When MgHf2Ni4Al (space group P-3m1, No. 164) is calculated with r2SCAN+rVV10, the mean density of states in a window of roughly ±0.2 eV centred on E_F is 0.605 states/eV per atom. We ran hybrid DFT (HSE06) on the (110) surface of Mg2RhAu (space group Fm-3m, No. 225) (8.9 Å thick layer) and found that its mean density of states in a window of roughly ±0.2 eV centred on E_F is 0.323 states/eV per atom. We ran DFT (r2SCAN) on the (10-10) surface of Sc3RhNi2Sn3 (space group P-62m, No. 189) (18.8 Å thick layer) and found that its mean density of states in a window of roughly ±0.2 eV centred on E_F is 0.479 states/eV per atom. When LaPt2Zn2 (space group I4/mmm, No. 139) is calculated with r2SCAN+SOC, the mean density of states in a window of roughly ±0.2 eV centred on E_F is 0.432 states/eV per atom. When La2AuGe (space group Fm-3m, No. 225) is calculated with DFT-PBEsol, the mean density of states in a window of roughly ±0.2 eV centred on E_F is 1.224 states/eV per atom, the ⟨v_F⟩ is 2.309 10⁵ m/s, the modulus of rigidity (Hill average) is 12.81 GPa, the VRH Young's modulus is 36.19 GPa, the elastic constant C11 is 83.49 GPa and the elastic constant C12 is 62.11 GPa. We ran DFT (r2SCAN) on the (100) surface of HfNbSn (space group I4/mmm, No. 139) (6.0 Å thick layer) and found that its mean density of states in a window of roughly ±0.2 eV centred on E_F is 1.174 states/eV per atom. We ran DFT-PBEsol on the (100) surface of KMnTe2 (space group I-4m2, No. 119) (10.7 Å thick layer) and found that its mean density of states in a window of roughly ±0.2 eV centred on E_F is 0.405 states/eV per atom, its DOS spin polarization near E_F is 60.26 % and its highest spin magnetic moment among all atomic sites is 3.885 μB. We ran r2SCAN+SOC on the (100) surface of Ba4Sr2Ca3 (space group C2/m, No. 12) (9.4 Å thick layer) (remark: doubtful) and found that its mean density of states in a window of roughly ±0.2 eV centred on E_F is 1.647 states/eV per atom. We ran DFT-PBEsol on a (10-10) film of Y3NiIn5 (approximately 13 Å thick, indexed in the unit cell of the ordered structure) and found that its mean density of states in a window of roughly ±0.2 eV centred on E_F is 0.551 states/eV per atom. When the (101) surface of Mg2Rh3In (space group P4/mmm, No. 123) (11.9 Å thick layer) is calculated with DFT-PBEsol, the mean density of states in a window of roughly ±0.2 eV centred on E_F is 0.600 states/eV per atom. We ran DFT-PBEsol on the (100) surface of TiCo2NiSi2 (space group Pmn21, No. 31) (7.2 Å thick layer) and found that its mean density of states in a window of roughly ±0.2 eV centred on E_F is 0.768 states/eV per atom. When the (10-11) surface of La2PtAl6Si4 (space group R-3m, No. 166) (7.2 Å thick layer) is calculated with DFT (r2SCAN), the mean density of states in a window of roughly ±0.2 eV centred on E_F is 0.287 states/eV per atom.